Computed values

TiMoSi2 (No. 25) by SCAN -> N(E) within ~0.2 eV of EF 0.418 states/eV per atom, Fermi-surface average of vF 5.721 10⁵ m/s
rutile molybdenum dioxide by DFT-PBEsol -> N(E) within ~0.2 eV of EF 0.326 states/eV per atom
Cu2TlTe2 (No. 139), +1% equibiaxial strain in (001), other strain components zero by DFT-PBE -> N(E) within ~0.2 eV of EF 0.359 states/eV per atom, strain energy 0.977 meV per atom, mean in-plane stress (negative in compression) 0.708 GPa
NbAl2 (I4/mmm), at 3 GPa by DFT (LDA) -> N(E) within ~0.2 eV of EF 0.716 states/eV per atom, Fermi-surface average of vF 4.477 10⁵ m/s
fluorite-type cobalt disilicide, -1.5% equibiaxial strain in (001) by LDA (VWN) -> N(E) within ~0.2 eV of EF 0.347 states/eV per atom, Fermi-surface average of vF 7.354 10⁵ m/s
Fe6Co (No. 12), uniaxially strained by -1% along [001] by DFT-PBE -> N(E) within ~0.2 eV of EF 0.751 states/eV per atom, near-EF spin polarization 23.15 %, highest spin magnetic moment among all atomic sites 2.458 μB, strain energy 0.937 meV per atom, σ (uniaxial, tension positive) -2.670 GPa
Ti7Nb2 (No. 187), uniaxially strained by +1.6% along [0001], zero transverse strain by DFT-PBE -> N(E) within ~0.2 eV of EF 1.315 states/eV per atom, strain energy 2.210 meV per atom, σ (uniaxial, tension positive) 3.566 GPa
NbMoAs4 (No. 8) by DFT-PBE -> N(E) within ~0.2 eV of EF 0.485 states/eV per atom
KLaFeTaO6 (No. 216) by PW91 (remark: doubtful: the cells may be in different spin or electronic states, so their differences needn't come from the stated change) -> N(E) within ~0.2 eV of EF 0.625 states/eV per atom, near-EF spin polarization -40.02 %, highest spin magnetic moment among all atomic sites 2.005 μB
1T-platinum diselenide by vdW-DF-cx -> N(E) within ~0.2 eV of EF 0.237 states/eV per atom
V2O5 (vanadium pentoxide) (No. 139) by DFT-PBE -> N(E) within ~0.2 eV of EF 0.303 states/eV per atom
In2Al2N3Sb (P3m1), at 2 GPa by rev-vdW-DF2 -> N(E) within ~0.2 eV of EF 0.155 states/eV per atom
L12 AuAg3 (No. 221) by DFT-PBEsol (remark: doubtful) -> N(E) within ~0.2 eV of EF 0.256 states/eV per atom
ScSn3Si4 (No. 221), +1.5% equibiaxial strain in (001) by r²SCAN+rVV10 -> N(E) within ~0.2 eV of EF 0.588 states/eV per atom
PbHfH6 (No. 166) by DFT-r2SCAN -> N(E) within ~0.2 eV of EF 0.133 states/eV per atom
In2Cu (No. 225), uniaxially strained by +1.6% along [001] by DFT (LDA) -> N(E) within ~0.2 eV of EF 0.327 states/eV per atom, Fermi-surface average of vF 12.85 10⁵ m/s, strain energy 1.690 meV per atom, σ (uniaxial, tension positive) 1.692 GPa
PtPb4 (Ccce), on the lattice of PtSn4 by optB88-vdW -> N(E) within ~0.2 eV of EF 0.349 states/eV per atom
WGe2 (tungsten digermanide) (No. 139) by DFT-PBE -> N(E) within ~0.2 eV of EF 0.302 states/eV per atom, Fermi-surface average of vF 4.564 10⁵ m/s
Ti2P3I3 (Pm), on the lattice of Hf2P3I3 by DFT (LDA) (remark: doubtful) -> N(E) within ~0.2 eV of EF 0.352 states/eV per atom
Ti2InN MAX phase, pressurized to 6 GPa by PW91 -> N(E) within ~0.2 eV of EF 0.508 states/eV per atom
Cd4As2S (P3m1) by DFT-PBE -> N(E) within ~0.2 eV of EF 0.081 states/eV per atom
ZrNiGeSi (Pm) by DFT-r2SCAN -> N(E) within ~0.2 eV of EF 0.515 states/eV per atom
AgCuAu2 (No. 123), keeping the AgCuZn2 lattice by DFT-PBE -> N(E) within ~0.2 eV of EF 0.269 states/eV per atom, Fermi-surface average of vF 11.87 10⁵ m/s
hexagonal WC (P-6m2), +3.6% shear strain between [1-100] and [11-20] by DFT-PBEsol -> N(E) within ~0.2 eV of EF 0.143 states/eV per atom, strain energy 9.743 meV per atom, shear stress τ 8.710 GPa